ZrGe2O6 [No. 60] was studied in DFT (r2SCAN), where its r2SCAN electronic dielectric constant equals 4.45.
Within DFT (r2SCAN), the (10-10) surface of Ni4Si5 [P63/mmc] (no spin) is found to have a work function Φ of 4.86 eV.
Within r²SCAN+rVV10, a neutral vacant lead site (Va_Pb) in ordered PbSe0.5S0.5 [No. 166] (lead-rich environment) is found to have a formation enthalpy of 1.97 eV.
Within hybrid DFT (HSE06), PdSeO4 [No. 15] is found to have a theoretical E_gap of 3.30 eV.
InZn2AgS4 [No. 121] was studied in DFT (r2SCAN), where its average volume per atom equals 21.9 Å³ per atom.
Within hybrid DFT (HSE06), Ca2NdNbO6 [Pc] (remark: 4f levels left out) is found to have a theoretical E_gap of 5.26 eV.
AlGa4Ir [No. 140] was studied in DFT (r2SCAN), where its bulk modulus B0 equals 111 GPa.
rock-salt YSe [Fm-3m] was studied in DFT (r2SCAN), where its formation enthalpy equals -2.01 eV/atom.
The (010) surface of Sc2SiSe [Cmcm] was studied in r²SCAN+rVV10, where its γ_surf equals 0.49 J/m².
Within r²SCAN+rVV10, Y3AlC [Pm-3m] is found to have a bulk modulus B0 of 85 GPa.
Ag2HgSnS4 [I-42m] was studied in HSE06+D3, where its theoretical E_gap equals 1.05 eV. In experiments on Ag2HgSnS4 (orthorhombic), the band gap is 1.45 eV (77 K).
Within HSE06, as a correction to r²SCAN, the (10-14) surface of Ba3SrNb2O9 [P63/m] is found to have a depth of the HSE06 conduction band minimum below the vacuum level of 1.05 eV and an IP (HSE06, most stable facet) of 6.37 eV.
Within r²SCAN+rVV10, the (110) facet of Ga2MgGeN4 [No. 121] is found to have a γ_surf of 2.19 J/m².
Sr8As5I [I-4] was studied in r²SCAN+rVV10, where its average volume per atom equals 30.9 Å³ per atom.
The (112) facet of IrNi3Sc4 [No. 47] (NSP calculation) was studied in DFT (r2SCAN), where its work function Φ equals 3.75 eV.
Within r²SCAN+rVV10, BaAu2SiSe4 [C2221] is found to have a formation enthalpy of -0.85 eV/atom.
V4SiC2 [No. 63] was studied in DFT (PBEsol), where its mass per unit volume equals 5.69 g/cm3, its energy above the convex hull of competing phases equals 54 meV atom⁻¹ and its DOS at EF equals 0.56 per eV per atom.
AlTa2HfC2 [No. 194] was studied in DFT (r2SCAN), where its mass per unit volume equals 11.94 g/cm3, its energy above the convex hull of competing phases equals 2 meV atom⁻¹, its cohesion energy equals 7.62 eV/atom and its DOS at EF equals 0.25 per eV per atom.
IrSnSe [No. 14] (temperature: 300) was studied in Boltzmann equation in r²SCAN+rVV10, where its directionally averaged lattice thermal conductivity κL at 300 K from the r2SCAN phonon BTE equals 15.56 W/m-K, its lattice contribution to the thermal conductivity along the least conducting axis at 300 K, calculated by solving the BTE with the r²SCAN functional equals 15.23 W/m-K, its r2SCAN Boltzmann-transport lattice thermal conductivity anisotropy (highest/lowest direction) at 300 K equals 1.03, its ⟨Γ/ω⟩ (phonon BTE, r2SCAN, 300 K) equals 0.40 % and its ratio of coherence conductivity κc to total lattice thermal conductivity κL at 300 K (BTE with the r2SCAN functional) equals 1.00 %.
Within r²SCAN+U, the (001) surface of Mn2TiO4 [P4322] is found to have an anion-site hydrogen adsorption energy ΔE_ads of 0.20 eV.
Within DFT (r2SCAN), the (0001) facet of Sn3NiZr5 [No. 193] (NSP calculation) is found to have a work function Φ of 3.42 eV.
Within DFT (r2SCAN), RhNi3Ge4 [No. 6] is found to have a magnetization M of 0.00 Bohr magnetons per atom.
Within r²SCAN+rVV10, Al2Sr2SiO7 [No. 113] is found to have a formation enthalpy of -3.34 eV/atom. Experimentally, Al2Sr2SiO7 (P-421m) has a formation enthalpy of -941.83 kcal/mol (298 K).
Within hybrid DFT (HSE06), gamma-Ta2Ba4O9 [No. 176] is found to have a magnetization M of 0.00 Bohr magnetons per atom.